Simulation summary

formula & space group & case & functional & remark & result \\
\hline
Os₂Al₃ & I4/mmm & crystal structure from r2SCAN & r2SCAN + Boltzmann transport with a constant mean free path & this method missed its lab check; so anisotropic that a polycrystal's value can lie far from the mean & ordinary low-field Hall coefficient RH for B ∥ a at 295 K (negative for electrons) 2.17 ×10⁻¹⁰ m³/C; 295 K low-field ordinary Hall coefficient (B along c, electrons negative, holes positive) 4.88 ×10⁻¹⁰ m³/C; direction-averaged ordinary low-field Hall coefficient RH at 295 K (negative for electrons) 3.07 ×10⁻¹⁰ m³/C \\
low-density amorphous InGaZnO₄ (4.75 g/cm³) & - & O atom (bonded to 2 Ga and 1 Zn; 3.70 Å from the defect) at interstitial H (charge -1; as a hydroxyl; nearest metals Ga at 2.4 Å, Zn at 2.6 Å, In at 2.6 Å, Ga at 3.0 Å and Ga at 3.1 Å) & LAK on r2SCAN geometries & such values missed their lab check; a learned potential made the glass; metals trap two of the electrons, and in HSE06 such forms are almost never as stable as charge +1; includes a lasting rearrangement of the glass & ¹⁷O quadrupolar coupling constant C_Q -4.97 MHz \\
diamond cubic Si & Fd-3m & Bi on Si's site next to interstitial N, charge +1, Cs symmetry, local vibrational mode: the highest of 3 & HSE06 at r2SCAN's lattice & - & harmonic vibrational frequency (64-site supercell, single k-point) 971 cm-1 \\
amorphous HfO₂ with 6.7 OH/nm² & - & tricarbonyl(trimethylenemethane)ruthenium adsorbed on a full inhibitor layer of bis(dimethylamino)dimethylsilane (bound by SiMe2(NMe2)2 + H* → SiC4H12N* + C2H7N; 1.7 per nm²), surface cell area 1.19 nm², p = 10 Pa & transition-state theory on optB88-vdW//r2SCAN+rVV10 & not checked against measurements; one patch of a glass that a learned potential made; with estimated vibrations & log10 of the equilibrium site occupancy (fraction of sites) by the intact molecule at 250 °C, neglecting reactions -7.7 \\
Ti2AlN & P63/mmc & Mo migration by the vacancy mechanism, on Al's site, paired with a vacancy of Al & DFT (r2SCAN) & - & Bader atomic charge of molybdenum in the transition-state configuration -1.52 e; μ(Mo) at the transition state 0.0 Bohr magnetons; transition-state relaxation volume -1.1 Å3; minimum Mo-Ti distance at the transition state 2.52 angstrom; minimum Mo-Al distance at the transition state 2.59 angstrom \\
gaseous Zr(OiPr)3 & - & name: triisopropoxozirconium & ωB97M-V//ωB97X-D3(BJ) & - & energy of the relaxed cation relative to the cation at the neutral geometry -0.31 eV; E(anion//anion) − E(anion//neutral) -0.04 eV \\
tungsten-electrode stack, W(110)/a-Al₂O₃/W(110), with one oxygen vacancy & - & in a-Al₂O₃, 8.4 Å from the outermost atomic plane of the electrode at interface 2, coordinated by 3 Al, 8.8×10¹³ cm⁻² & DFT (r2SCAN) & one site in one model; another charge is nearly as low & defect charge q for the Fermi level at that of the electrode 0.00 e; shortest distance across the vacancy, Al-Al 2.75 angstrom \\
gas-phase dissociative electron attachment e⁻ + C5Me5H → C10H15⁻ (SMILES [CH2]C1=C(C)C(C)C(C)=C1C) + H & - & parent molecule: pentamethylcyclopentadiene & B2GP-PLYP-D3(BJ)//ωB97X-D3(BJ) & not checked against measurements & reaction threshold energy from thermochemistry at 0 K 3.09 eV \\
clean (110) surface of molybdenum & - & reaction Ru(PhEt)(Et-chd) → C16H21Ru* + H* (by C-H scission; Ru(PhEt)(Et-chd) = (1-ethyl-1,4-cyclohexadiene)(ethylbenzene)ruthenium), surface cell area 1.12 nm², p = 10 Pa & transition-state theory on r2SCAN+rVV10 & this method missed its lab check on sticking probabilities; crowded by its periodic images; the adsorbed molecule has a nearly broken bond & Arrhenius activation energy referenced to the adsorbed state at 250 °C 0.36 eV; log10 of the frequency factor for reaction of the adsorbed molecule in s⁻¹ at 250 °C 13.8; log10 of the first-order rate constant for reaction of the adsorbed species, in s⁻¹, at 250 °C 10.3 \\
CH₃CH(CH₃)NCH* dissociation to CH₃CH(CH₂)NCH* + H* on the CoAl(110) surface exposing both Al and Co & - & - & harmonic transition-state theory on RPBE//rev-vdW-DF2 & - & log10 kf(200 °C) in s⁻¹ 1.9; log10 kf(300 °C) in s⁻¹ 3.7; log10 kf(400 °C) in s⁻¹ 5.0; 300 °C reverse rate constant per site at unit coverages, log10(k/s⁻¹) 5.0 \\
densified non-crystalline SiO₂ & - & reaction Si-O + H2O → Si-OH + H-O of one molecule with one Si-O bond, attack on the Si of an SiO4 unit at one 1.65 Å bond chosen for a low saddle point, leaving O shared by 2 Si with a bridging angle of 123° & r2SCAN+rVV10 & this method missed its lab check on reaction energies; the glass is a bond-switching model & reaction free energy ΔG (T = 25 °C, p = 1 bar for each gas) -0.35 eV; reaction free energy ΔG (T = 400 °C, p = 1 bar for each gas) 0.25 eV; reaction free energy ΔG (T = 900 °C, p = 1 bar for each gas) 1.01 eV \\
the reaction HCHO* → HCO* + H* on Al-terminated θ-CuAl2(001) & - & - & r2SCAN+rVV10//rev-vdW-DF2 & the same calculation in rev-vdW-DF2 missed its lab check & energy barrier for the surface reaction from the adsorbed initial state 1.66 eV; transition-state level on the energy profile, with the gas-phase reactant as zero -1.18 eV \\
amorphous In-Ga-Zn-O (In:Ga:Zn = 5:1:6) & - & Zn atom (bonded to 4 O at 1.90 to 2.01 Å), pristine, quenched model 2 & LAK on r2SCAN geometries & such values missed their lab check; a learned potential made the glass & ⁶⁷Zn quadrupolar coupling constant C_Q 14.8 MHz \\
a stack of amorphous HfO2 between Pt(111) electrodes & - & - & DFT (PBEsol) & one small model of the interface & sheet density of Bader electrons gained by the electrode 0.73 per nm² \\
hydroxylated α-Al2O3(0001), with 15.3 bridging OH per nm² & - & reaction O-H* + O-HfCl3* → (O)2HfCl2* + HCl (later ligand exchange; following O-H* + HfCl4 → O-HfCl3* + HCl; the grafted Hf is bonded to one O and two OH of the surface), 1.37 nm² cell & transition-state theory on ωB97M-V//r2SCAN+rVV10 & r2SCAN+rVV10 missed its lab check on barriers; a lower path may exist; the products lie above the transition state & log10(k/s⁻¹) at 100 °C -11.2; log10(k/s⁻¹) at 200 °C -6.1; log10(k/s⁻¹) at 300 °C -2.8; log10(k/s⁻¹) at 400 °C -0.5 \\
initially bare β-Si3N4(10-10), after adsorbing 3.0 Cl per nm² & - & reaction Cl(g) → Cl(surface), 1.32 nm² cell & rev-vdW-DF2//r2SCAN+rVV10 & not checked against measurements; a rebuilt layer, which a real surface needn't reach & integral reaction energy at this coverage, averaged from zero coverage -4.45 eV \\
self-trapped-hole peroxide state (q = +2) in a-In-Ga-Zn-O with In:Ga:Zn = 2:1:1 & - & on atoms up to a few Å from an O site at the VB top, whose original bonds measured 1.98 Å to Zn and 2.15, 2.17 and 2.32 Å to In & DD-PBE0 & a learned potential made the glass; not checked against measurements, and a related check on crystals missed; one site in one model & Ec − ε(0/2+) 1.48 eV; ε(0/2+) − Ev 1.49 eV \\
the gas-phase dissociative electron attachment e⁻ + SiH(NMe2) → Si(NMe2) + H⁻ & - & - & PBE0-D3(BJ)//ωB97X-D3(BJ) & not checked against measurements & reaction threshold energy from thermochemistry at 0 K 2.46 eV \\
TiN (100), bare & - & reaction RuO4 → RuO3* + O* at a full inhibitor layer of N,N-dimethylaniline (bound by PhNMe2 → C8H10N* + ½ H2; 2.2 per nm²), surface cell area 1.78 nm², p = 10 Pa & transition-state theory on optB88-vdW//r2SCAN+rVV10 & not checked against measurements; an unconfirmed saddle; its electronic state is in doubt; with estimated vibrations & log10 of the net turnover frequency in s⁻¹ at 150 °C, neglecting competing reactions 4.3; log10 of the net turnover frequency in s⁻¹ at 250 °C, neglecting competing reactions 4.3; log10 of the net turnover frequency in s⁻¹ at 350 °C, neglecting competing reactions 4.2 \\
reaction AlF₃(g) + SiH₄(g) → Al(SiH₃)F₂(g) + HF(g) & - & - & r2SCAN-D4//ωB97X-D3(BJ) & not checked against measurements & 298 K reaction enthalpy 165.0 kJ mol⁻¹ \\
gas-phase dissociative ionization e⁻ + CuCp → Cu + Cp⁺ + 2 e⁻ & - & - & B2GP-PLYP-D3(BJ)//ωB97X-D3(BJ) & not checked against measurements & reaction threshold energy from thermochemistry at 0 K 10.55 eV \\
reaction Rh(EtCp)(chd)* → Rh(cyclo[C(CHCH3)CHCHCHCH])(chd)* + H* on Rh(211) & - & chd: 1,3-cyclohexadiene & r2SCAN+rVV10//rev-vdW-DF2 & this method puts whole depositions too far uphill; the slab's lower magnetic state isn't used & energy change of the surface reaction, each species adsorbed on its own -1.49 eV \\
gaseous [MoCl5]2 & - & - & ωB97M-V//PBE0-D3(BJ) & a ground state's spin is unsure & relative energy of the broken-symmetry singlet (triplet = 0) 0.5 kJ mol⁻¹ \\
TiSi₂ & Fddd & freestanding 0.56-nm-diameter nanowire oriented along the [001] direction, a shortest and c longest, Ti₅Si₁₀ per period, 15 atoms in total & RPBE on rescaled r2SCAN geometries & partly reconstructed from the ideal cut & N(EF) (with broadening, EF within the gap) 0.310 states/(eV atom) \\